Computed values

Task: estimate the r²SCAN+U result for Ca$_{3}$Mn$_{2}$O$_{7}$ [I4/mmm].
Answer: magnetic moment 0.00 μ_B/atom